Computed values

At the r2SCAN meta-GGA level, an O atom (bonded to 2 In and 2 Zn; 2.84 Å from the defect) at interstitial H (charge +1; as a hydroxyl; nearest metals Zn at 2.4 Å, In at 2.5 Å, In at 2.6 Å, In at 2.7 Å and Zn at 2.8 Å) in amorphous ternary oxide containing indium and zinc in a mole ratio of 2 to 1 (remark: such values missed their lab check; a learned potential made the glass) shows a ¹⁷O quadrupolar coupling constant C_Q of -1.56 MHz and an electric field gradient asymmetry parameter of 0.62. According to LAK on r²SCAN geometries, an O atom (bonded to 1 In and 2 Ga; 2.56 Å from the defect) at an O vacancy with one H 2.9 Å away (charge -1; as H on metal; the missing O was bonded to 1 In and 2 Ga; the metals nearest to the vacant site are Ga at 1.4 Å, Ga at 1.6 Å, In at 2.2 Å, Ga at 2.8 Å and Ga at 3.5 Å) in amorphous In-Ga-Zn oxide (In:Ga:Zn = 2:3:1) (remark: such values missed their lab check; a learned potential made the glass; metals trap two of the electrons, and in HSE06 such forms are almost never as stable as charge +1) has a ¹⁷O quadrupolar coupling constant C_Q of 4.19 MHz. At the r2SCAN meta-GGA level, an O atom (bonded to 3 Ga; 2.68 Å from the defect) at interstitial H (charge -1; as H on metal; nearest metals In at 1.7 Å, In at 2.3 Å, Ga at 3.0 Å, In at 3.1 Å and Ga at 3.1 Å) in amorphous In-Ga oxide (In:Ga = 1:2) (remark: such values missed their lab check; a learned potential made the glass; usually not the lowest form at this charge) shows a ¹⁷O quadrupolar coupling constant C_Q of 4.53 MHz and an electric field gradient asymmetry parameter of 0.78. At the LAK on r²SCAN geometries level, an O atom (bonded to 3 In; to 3 In and 1 Zn without the defect; 2.77 Å from the defect) at two interstitial H from a split H2 (charge 0; as one H on metal and a hydroxyl; the metals nearest to either H are In at 1.8 Å, In at 2.6 Å, In at 2.6 Å, In at 2.6 Å and In at 2.7 Å) in amorphous In-Ga-Zn oxide (In:Ga:Zn = 4:1:1) (remark: such values missed their lab check; a learned potential made the glass) shows a ¹⁷O quadrupolar coupling constant C_Q of 4.61 MHz. According to LAK on r²SCAN geometries, an O atom (bonded to 3 In and 1 Ga at 1.91 to 2.30 Å) in amorphous ternary oxide containing indium and gallium in a mole ratio of 2 to 1 (defect-free, melt-quenched sample 6) (remark: such values missed their lab check; a learned potential made the glass) has a ¹⁷O quadrupolar coupling constant C_Q of -2.16 MHz. According to r2SCAN meta-GGA, an O atom (bonded to 1 In and 2 Zn; 3.27 Å from the defect) at an O vacancy with one H 4.3 Å away (charge +1; as H on metal; the missing O was bonded to 2 In and 1 Ga; the metals nearest to the vacant site are Ga at 1.9 Å, In at 2.4 Å, In at 2.9 Å, Zn at 3.3 Å and Zn at 4.0 Å) in amorphous InGaZnO4 of low density (4.75 g/cm³) (remark: such values missed their lab check; a learned potential made the glass) has a ¹⁷O quadrupolar coupling constant C_Q of 5.82 MHz and an electric field gradient asymmetry parameter of 0.37. According to HSE06 on r²SCAN geometries, an O atom (bonded to 3 In; 2.38 Å from the defect) at interstitial H (charge -1; as H on metal; nearest metals In at 2.0 Å, In at 2.1 Å, In at 2.1 Å, In at 2.4 Å and In at 4.0 Å) in amorphous ternary oxide containing indium and gallium in a mole ratio of 3 to 1 (remark: such values missed their lab check; a learned potential made the glass; usually not the lowest form at this charge) has a ¹⁷O quadrupolar coupling constant C_Q of 6.23 MHz. At the LAK on r²SCAN geometries level, an O atom (bonded to 1 In, 1 Ga and 1 Zn; 3.25 Å from the defect) at an O vacancy holding one H (charge +1; as H on metal; the missing O was bonded to 1 In and 2 Ga; nearest metals Ga at 2.1 Å, In at 2.5 Å, Ga at 2.6 Å, Ga at 3.2 Å and Ga at 3.4 Å) in amorphous InGaZnO_x (In/Ga/Zn molar ratio 1/4/1) (remark: such values missed their lab check; a learned potential made the glass) shows a ¹⁷O quadrupolar coupling constant C_Q of 5.24 MHz. At the HSE06 on r²SCAN geometries level, an O atom (of a hydroxyl; neighbours Zn at 2.03 Å (which has 4 O), Zn at 2.11 Å (3 O), Zn at 2.16 Å (4 O); H at 0.969 Å; 0.97 Å from the defect) at interstitial H (charge -1; as a hydroxyl; nearest metals Zn at 2.4 Å, Zn at 2.4 Å, Zn at 2.7 Å, Zn at 2.8 Å and Zn at 2.9 Å) in amorphous In-Zn oxide (In:Zn = 1:3) (remark: such values missed their lab check; a learned potential made the glass; it may ionize in a larger cell; metals trap two of the electrons, and in HSE06 such forms are almost never as stable as charge +1; includes a lasting rearrangement of the glass) shows a ¹⁷O quadrupolar coupling constant C_Q of -6.96 MHz and an electric field gradient asymmetry parameter of 0.55. At the r2SCAN meta-GGA level, an O atom (bonded to 3 Ga; 2.77 Å from the defect) at interstitial H (charge -1; as H on metal; nearest metals Ga at 1.6 Å, Zn at 1.9 Å, Ga at 3.0 Å, Ga at 3.2 Å and Ga at 3.2 Å) in amorphous ternary oxide containing gallium and zinc in a mole ratio of 5 to 1 (remark: such values missed their lab check; a learned potential made the glass; usually not the lowest form at this charge) shows a ¹⁷O quadrupolar coupling constant C_Q of 4.45 MHz and an electric field gradient asymmetry parameter of 0.41. According to r²SCAN with semicore states, an O atom (bonded to 4 Zn at 1.91 to 2.03 Å) in amorphous In-Zn oxide (In:Zn = 1:5) (defect-free, quenched sample 6) (remark: such values missed their lab check; a learned potential made the glass) has a ¹⁷O quadrupolar coupling constant C_Q of 2.18 MHz. According to r2SCAN meta-GGA, an O atom (bonded to 2 Ga and 2 Zn; 3.16 Å from the defect) at an O vacancy holding one H (charge +1; as H on metal; the missing O was bonded to 3 Ga; nearest metals Ga at 1.7 Å, Ga at 2.1 Å, Ga at 3.0 Å, Ga at 3.0 Å and Zn at 3.1 Å) in amorphous ternary oxide containing gallium and zinc in a mole ratio of 2 to 1 (remark: such values missed their lab check; a learned potential made the glass) has a ¹⁷O quadrupolar coupling constant C_Q of 3.17 MHz and an electric field gradient asymmetry parameter of 0.06. According to r2SCAN meta-GGA, an O atom (bonded to 2 Ga and 1 Zn; 3.54 Å from the defect) at interstitial H (charge -1; as a hydroxyl; nearest metals Zn at 2.4 Å, Zn at 2.4 Å, Zn at 2.7 Å, Zn at 2.9 Å and Ga at 3.3 Å) in amorphous ternary oxide containing gallium and zinc in a mole ratio of 1 to 2 (remark: such values missed their lab check; a learned potential made the glass; metals trap two of the electrons, and in HSE06 such forms are almost never as stable as charge +1; includes a lasting rearrangement of the glass) has a ¹⁷O quadrupolar coupling constant C_Q of 5.52 MHz and an electric field gradient asymmetry parameter of 0.49. At the r2SCAN meta-GGA level, an O atom (bonded to 4 Zn; 2.92 Å from the defect) at an O vacancy (charge +2; the missing O was bonded to 1 In, 1 Ga and 2 Zn; nearest metals Zn at 2.1 Å, Zn at 2.3 Å, In at 2.4 Å, Ga at 2.4 Å and Zn at 3.3 Å) in amorphous InGaZnO_x (In/Ga/Zn molar ratio 2/1/3) (remark: such values missed their lab check; a learned potential made the glass) shows a ¹⁷O quadrupolar coupling constant C_Q of -2.67 MHz and an electric field gradient asymmetry parameter of 0.76. At the HSE06 on r²SCAN geometries level, an O atom (bonded to 2 In, 1 Ga and 1 Zn; to 3 In and 1 Ga without the defect; 2.39 Å from the defect) at interstitial H (charge -1; as H on metal; nearest metals In at 1.9 Å, In at 2.2 Å, In at 2.7 Å, In at 2.8 Å and Ga at 2.9 Å) in amorphous InGaZnO_x (In/Ga/Zn molar ratio 3/2/1) (remark: such values missed their lab check; a learned potential made the glass; usually not the lowest form at this charge) shows a ¹⁷O quadrupolar coupling constant C_Q of 3.56 MHz. At the r2SCAN meta-GGA level, an O atom (bonded to 2 Ga and 2 Zn; to 2 Ga and 1 Zn without the defect; 3.11 Å from the defect) at interstitial H (charge +1; as a hydroxyl; nearest metals Zn at 2.2 Å, Zn at 2.5 Å, Ga at 2.7 Å, Zn at 2.7 Å and Ga at 2.8 Å) in amorphous ternary oxide containing gallium and zinc in a mole ratio of 1 to 1 (remark: such values missed their lab check; a learned potential made the glass; includes a lasting rearrangement of the glass) shows a ¹⁷O quadrupolar coupling constant C_Q of 4.10 MHz and an electric field gradient asymmetry parameter of 0.48. According to HSE06 on r²SCAN geometries, an O atom (bonded to 2 Ga and 1 Zn; 3.83 Å from the defect) at interstitial H (charge +1; as a hydroxyl; nearest metals Ga at 2.5 Å, In at 2.7 Å, In at 3.0 Å, Zn at 3.0 Å and Ga at 3.1 Å) in amorphous InGaZnO_x (In/Ga/Zn molar ratio 1/2/1) (remark: such values missed their lab check; a learned potential made the glass) has a ¹⁷O quadrupolar coupling constant C_Q of 5.91 MHz. According to HSE06 on r²SCAN geometries, an O atom (bonded to 1 Ga and 3 Zn; 3.12 Å from the defect) at an O vacancy holding two H (charge 0; as two H on metals; the missing O was bonded to 4 Zn; nearest metals Zn at 1.6 Å, Zn at 2.1 Å, Zn at 2.1 Å, Zn at 2.7 Å and Zn at 3.5 Å) in amorphous ternary oxide containing gallium and zinc in a mole ratio of 1 to 5 (remark: such values missed their lab check; a learned potential made the glass; includes a lasting rearrangement of the glass) has a ¹⁷O quadrupolar coupling constant C_Q of -2.64 MHz. At the r2SCAN meta-GGA level, an O atom (bonded to 2 In and 1 Ga; 2.86 Å from the defect) at an O vacancy (charge +2; the missing O was bonded to 3 In; nearest metals In at 2.7 Å, In at 2.7 Å, Ga at 2.8 Å, In at 2.9 Å and In at 3.2 Å) in amorphous ternary oxide containing indium and gallium in a mole ratio of 1 to 1 (remark: such values missed their lab check; a learned potential made the glass) shows a ¹⁷O quadrupolar coupling constant C_Q of 5.21 MHz and an electric field gradient asymmetry parameter of 0.89. At the LAK on r²SCAN geometries level, an O atom (bonded to 3 Ga at 1.83 to 1.89 Å) in amorphous ternary oxide containing indium and gallium in a mole ratio of 1 to 5 (defect-free, melt-quenched sample 4) (remark: such values missed their lab check; a learned potential made the glass) shows a ¹⁷O quadrupolar coupling constant C_Q of 6.08 MHz. At the r2SCAN meta-GGA level, an O atom (bonded to 1 Ga and 3 Zn; 3.52 Å from the defect) at interstitial H (charge -1; as a hydroxyl; nearest metals Zn at 2.5 Å, Ga at 2.5 Å, Zn at 2.5 Å, Ga at 2.7 Å and Zn at 3.0 Å) in amorphous InGaZnO_x (In/Ga/Zn molar ratio 1/3/6) (remark: such values missed their lab check; a learned potential made the glass; metals trap two of the electrons, and in HSE06 such forms are almost never as stable as charge +1; includes a lasting rearrangement of the glass) shows a ¹⁷O quadrupolar coupling constant C_Q of 1.54 MHz and an electric field gradient asymmetry parameter of 0.39. At the HSE06 on r²SCAN geometries level, an O atom (bonded to 1 In and 2 Ga; 3.48 Å from the defect) at an O vacancy (charge 0; the missing O was bonded to 2 Ga and 1 Zn; nearest metals Zn at 1.5 Å, Ga at 1.8 Å, Ga at 2.1 Å, Zn at 3.1 Å and Zn at 3.3 Å) in amorphous InGaZnO_x (In/Ga/Zn molar ratio 1/1/2) (remark: such values missed their lab check; a learned potential made the glass; includes a lasting rearrangement of the glass) shows a ¹⁷O quadrupolar coupling constant C_Q of 5.75 MHz. According to HSE06 on r²SCAN geometries, an O atom (bonded to 3 In and 1 Ga; 3.73 Å from the defect) at an O vacancy with one H 4.0 Å away (charge -1; as H on metal; the missing O was bonded to 2 In and 2 Zn; the metals nearest to the vacant site are Ga at 1.6 Å, In at 1.6 Å, Zn at 2.1 Å, Ga at 3.2 Å and Zn at 3.4 Å) in amorphous InGaZnO_x (In/Ga/Zn molar ratio 3/1/1) (remark: such values missed their lab check; a learned potential made the glass; it may ionize in a larger cell; metals trap two of the electrons, and in HSE06 such forms are almost never as stable as charge +1) has a ¹⁷O quadrupolar coupling constant C_Q of 3.57 MHz. At the r2SCAN meta-GGA level, an O atom (bonded to 1 In and 3 Zn; 3.19 Å from the defect) at an O vacancy holding one H (charge -1; as H on metal; the missing O was bonded to 4 Zn; nearest metals Zn at 1.7 Å, Zn at 1.7 Å, Zn at 1.9 Å, Zn at 2.3 Å and Zn at 3.2 Å) in amorphous ternary oxide containing indium and zinc in a mole ratio of 1 to 2 (remark: such values missed their lab check; a learned potential made the glass; it may ionize in a larger cell; metals trap two of the electrons, and in HSE06 such forms are almost never as stable as charge +1) shows a ¹⁷O quadrupolar coupling constant C_Q of -1.85 MHz and an electric field gradient asymmetry parameter of 0.30. At the LAK on r²SCAN geometries level, an O atom (bonded to 1 Ga and 2 Zn at 1.81 to 1.93 Å) in amorphous InGaZnO_x (In/Ga/Zn molar ratio 1/1/4) (defect-free, melt-quenched sample 6) (remark: such values missed their lab check; a learned potential made the glass) shows a ¹⁷O quadrupolar coupling constant C_Q of 4.92 MHz. According to LAK on r²SCAN geometries, an O atom (bonded to 3 In; 3.32 Å from the defect) at interstitial H (charge -1; as H on metal; nearest metals In at 1.9 Å, In at 2.0 Å, Zn at 2.7 Å, In at 3.2 Å and In at 3.4 Å) in amorphous ternary oxide containing indium and zinc in a mole ratio of 5 to 1 (remark: such values missed their lab check; a learned potential made the glass; usually not the lowest form at this charge) has a ¹⁷O quadrupolar coupling constant C_Q of 5.51 MHz. At the r2SCAN meta-GGA level, an O atom (bonded to 2 In, 1 Ga and 1 Zn; 3.33 Å from the defect) at an O vacancy (charge 0; the missing O was bonded to 2 Ga and 1 Zn; nearest metals Ga at 1.5 Å, Ga at 1.7 Å, Zn at 2.1 Å, Ga at 3.2 Å and In at 3.5 Å) in amorphous In-Ga-Zn oxide (In:Ga:Zn = 10:1:1) (remark: such values missed their lab check; a learned potential made the glass; it may ionize in a larger cell) shows a ¹⁷O quadrupolar coupling constant C_Q of 3.98 MHz and an electric field gradient asymmetry parameter of 0.75. At the HSE06 on r²SCAN geometries level, an O atom (bonded to 4 In; to 3 In and 1 Zn without the defect; 2.38 Å from the defect) at an O vacancy holding one H (charge -1; as H on metal; the missing O was bonded to 3 In and 1 Zn; nearest metals Zn at 1.7 Å, In at 1.9 Å, In at 2.7 Å, Zn at 3.1 Å and In at 3.2 Å) in amorphous InGaZnO_x (In/Ga/Zn molar ratio 5/1/6) (remark: such values missed their lab check; a learned potential made the glass; metals trap two of the electrons, and in HSE06 such forms are almost never as stable as charge +1) shows a ¹⁷O quadrupolar coupling constant C_Q of 3.71 MHz.